Calculated properties

Compound	Space group	Functional	Result
MgCrAs2O7	P21/c	r2SCAN+U	nearest neighbours (As–O) 1.65 Å; nearest neighbours (Cr–O) 2.00 Å; nearest neighbours (Mg–O) 2.04 Å
NaGe	P21/c	r2SCAN meta-GGA	nearest neighbours (Ge–Ge) 2.53 Å; nearest neighbours (Na–Ge) 2.93 Å
Zr6Ni16Ga7	Fm-3m	r2SCAN meta-GGA	nearest neighbours (Ni–Ga) 2.37 Å; nearest neighbours (Zr–Ni) 2.80 Å
Na2MgZrS4	P2/m	r2SCAN meta-GGA	nearest neighbours (Zr–S) 2.56 Å; nearest neighbours (Mg–S) 2.61 Å; nearest neighbours (Na–S) 2.81 Å
NiPd6Au	P4/mmm	r2SCAN meta-GGA	nearest neighbours (Ni–Pd) 2.68 Å; nearest neighbours (Pd–Pd) 2.68 Å; nearest neighbours (Pd–Au) 2.77 Å
Fe7Pd6	Pbam	r2SCAN meta-GGA	nearest neighbours (Fe–Fe) 2.40 Å; nearest neighbours (Pd–Pd) 2.51 Å; nearest neighbours (Fe–Pd) 2.63 Å
Sc4NiRh2	R-3m	r2SCAN meta-GGA	nearest neighbours (Sc–Rh) 2.71 Å; nearest neighbours (Sc–Ni) 2.76 Å
Y2NiPd	P21/m	r2SCAN meta-GGA	nearest neighbours (Ni–Pd) 2.72 Å; nearest neighbours (Y–Ni) 2.92 Å; nearest neighbours (Y–Pd) 2.92 Å
Ac3MnRe2N8	P-3m1	r2SCAN meta-GGA	nearest neighbours (Re–N) 1.80 Å; nearest neighbours (Mn–N) 2.20 Å; nearest neighbours (Ac–N) 2.41 Å
NaAc2PtO6	P21/c	r2SCAN meta-GGA	nearest neighbours (Pt–O) 1.98 Å; nearest neighbours (Na–O) 2.23 Å; nearest neighbours (Ac–O) 2.52 Å
RhAu2Sn4	C2/m	r2SCAN meta-GGA	nearest neighbours (Rh–Sn) 2.67 Å; nearest neighbours (Au–Sn) 2.76 Å
Cs2TlAsBr6	Fm-3m	r2SCAN+rVV10	nearest neighbours (As–Br) 2.64 Å; nearest neighbours (Tl–Br) 3.04 Å; nearest neighbours (Cs–Br) 4.02 Å
Na2MgNpSe4	P2/m	r2SCAN meta-GGA	nearest neighbours (Mg–Se) 2.79 Å; nearest neighbours (Np–Se) 2.79 Å; nearest neighbours (Na–Se) 2.99 Å
Mg5AgAu2In2	P4/mbm	r2SCAN meta-GGA	nearest neighbours (Mg–Au) 2.70 Å; nearest neighbours (Mg–Ag) 2.83 Å; nearest neighbours (Au–In) 2.90 Å
C3H9Al3NO14P3	Cc	r2SCAN+rVV10	nearest neighbours (H–O) 0.97 Å; nearest neighbours (H–C) 1.09 Å; nearest neighbours (C–O) 1.26 Å; nearest neighbours (N–C) 1.31 Å; nearest neighbours (P–O) 1.50 Å; nearest neighbours (Al–O) 1.71 Å
PbBe2(PO4)2	P21/c	r2SCAN meta-GGA	nearest neighbours (P–O) 1.51 Å; nearest neighbours (Be–O) 1.59 Å; nearest neighbours (Pb–O) 2.56 Å
Nb5B2As	I4/mcm	r2SCAN meta-GGA	nearest neighbours (B–B) 2.04 Å; nearest neighbours (Nb–B) 2.41 Å; nearest neighbours (Nb–As) 2.68 Å
MnCo2Zn	Imm2	r2SCAN meta-GGA	nearest neighbours (Co–Co) 2.37 Å; nearest neighbours (Co–Zn) 2.50 Å; nearest neighbours (Mn–Co) 2.52 Å
C4H8AgBF4S2	P-1	r2SCAN+rVV10	nearest neighbours (C–H) 1.09 Å; nearest neighbours (B–F) 1.38 Å; nearest neighbours (C–S) 1.80 Å; nearest neighbours (Ag–S) 2.42 Å
Ba3TiBi3	Cmce	r2SCAN+rVV10	nearest neighbours (Ti–Bi) 2.78 Å; nearest neighbours (Ba–Bi) 3.48 Å; nearest neighbours (Ba–Ti) 3.55 Å
Hf2Ni6Ga	P-3m1	r2SCAN meta-GGA	nearest neighbours (Ni–Ga) 2.34 Å; nearest neighbours (Hf–Ni) 2.67 Å
Sr8Au2Zn	C2/m	r2SCAN meta-GGA	nearest neighbours (Sr–Au) 3.21 Å; nearest neighbours (Sr–Zn) 3.32 Å
RbLiNbCl6	P-31c	r2SCAN+rVV10	nearest neighbours (Nb–Cl) 2.43 Å; nearest neighbours (Li–Cl) 2.52 Å; nearest neighbours (Rb–Cl) 3.24 Å
Ba7Ca2Mn3Cr2O20	C2/m	r2SCAN+U	nearest neighbours (Cr–O) 1.66 Å; nearest neighbours (Mn–O) 1.85 Å; nearest neighbours (Ca–O) 2.18 Å; nearest neighbours (Ba–O) 2.67 Å
Ag8In2Al	C2/m	r2SCAN meta-GGA	nearest neighbours (Ag–Al) 2.68 Å; nearest neighbours (Ag–Ag) 2.80 Å; nearest neighbours (Ag–In) 2.83 Å
Ru2VGe	Fm-3m	r2SCAN meta-GGA	nearest neighbours (Ru–Ge) 2.59 Å; nearest neighbours (Ru–V) 2.59 Å
PbFeCr2F8	P-1	r2SCAN+U	nearest neighbours (Cr–F) 1.96 Å; nearest neighbours (Fe–F) 2.03 Å; nearest neighbours (Pb–F) 2.44 Å
Cs2AgAsSe4	P-1	r2SCAN+rVV10	nearest neighbours (As–Se) 2.31 Å; nearest neighbours (Ag–Se) 2.57 Å; nearest neighbours (Cs–Se) 3.51 Å
PtCuAg2	P4mm	r2SCAN meta-GGA	nearest neighbours (Pt–Cu) 2.59 Å; nearest neighbours (Cu–Ag) 2.69 Å; nearest neighbours (Ag–Ag) 2.84 Å
CeCo3B2	P6/mmm	r2SCAN meta-GGA	nearest neighbours (Co–B) 2.07 Å; nearest neighbours (Ce–Ce) 2.90 Å
Na3Ca2NbO6	Fddd	r2SCAN meta-GGA	nearest neighbours (Nb–O) 2.01 Å; nearest neighbours (Ca–O) 2.31 Å; nearest neighbours (Na–O) 2.36 Å
Ca6PdAg2	Immm	r2SCAN meta-GGA	nearest neighbours (Ag–Ag) 2.70 Å; nearest neighbours (Ca–Ag) 2.96 Å; nearest neighbours (Ca–Pd) 3.14 Å